DFT results

| crystal | space group | case | method | remark | result |
|---|---|---|---|---|---|
| Cu2ZnTiSe4 | I-42m | - | SevenNet-0 (machine-learned potential) | - | shear modulus (Hill average) 14.63 GPa; Young's modulus (Hill average) 40.38 GPa; elastic constant C11 66.73 GPa; elastic constant C12 52.49 GPa; elastic constant C13 49.32 GPa; elastic constant C33 68.63 GPa |
| NaBe2Zn2P3 | C2/m | R-3m ordered phase, 67% dissimilar pairs | HSE06 hybrid DFT | - | calculated band gap 0.93 eV |
| MoPdNi2Ge2 | P4mm | - | BLYP | - | density of states within about 0.2 eV of the Fermi level 0.829 states/eV per atom |
| Sc6C3N2 | R-3m | - | r2SCAN meta-GGA | - | formation energy -1.02 eV per atom |
| HgZn3S4 | P3m1 | - | r2SCAN meta-GGA | - | calculated smallest direct gap 1.275 eV |
| Tl2GeI4 | I4/mmm | - | evGW0@r²SCAN | - | calculated band gap 1.14 eV |
| CsRbAgAs | P21/m | - | HSE06 hybrid DFT | - | mean distance from the As site to its 2 nearest neighbours 2.548 Å |
| BaPtIrGe2 | I-4m2 | - | MACE-MPA-0 (machine-learned potential) | - | formation energy -0.64 eV per atom |
| Nb2Co7 | C2/m | at 15 GPa | r2SCAN meta-GGA | doubtful | density of states within about 0.2 eV of the Fermi level 0.954 states/eV per atom; spin polarisation near the Fermi level -39.75 %; largest spin moment on one atom 1.665 μB |
| NdMgPO | R-3m | (11-20) plane strained biaxially by +0.8% | DFT (PBEsol) | - | lattice constant c 31.16 Å; density 4.851 g/cm³; mean distance to the nearest neighbour 2.389 Å; shortest distance from Mg to its first shell of neighbours 2.477 Å; longest distance from Mg to its first shell of neighbours 3.005 Å; strain normal to the (11-20) plane -0.648 % |
| ordered Hf0.5Ti0.5VSi2 | Pmmm | - | r2SCAN meta-GGA | - | volume 14.3 Å³ per atom |
| Fe3InSn2 | P6/mmm | - | TASK | not the ground state | magnetic moment 1.16 μB per atom |
| PuAl2 | Cmmm | - | DFT (PBEsol) | - | magnetic moment 0.00 μB per atom |
| ordered Rb0.5K2.5P | P3m1 | - | HSE06 hybrid DFT | - | calculated smallest direct gap 0.861 eV |
| AuNi4In | Cmmm | - | PET-OMat-S (machine-learned potential) | - | formation energy -0.01 eV per atom |
| Zn3Al4Ga | R-3m | - | r²SCAN+D3(BJ)+SOC | - | volume 15.2 Å³ per atom |